Computed values

clean Mo(110), surface Mo atom (bonded to 10 Mo, and to Mo of the adsorbate; 0.1 Å above the adsorbate-free surface's top heavy atom) beside intact adsorbed Mo(C6H6)2, surface coverage 0.89 nm⁻²
functional: r2SCAN+rVV10
remark: partly dissociated, with a bond stretched by over 18%
shortest Mo–Mo bond: 2.63 Å
longest Mo–Mo bond length: 3.40 Å
distance from Mo to the bonded Mo atom of the adsorbate: 2.53 Å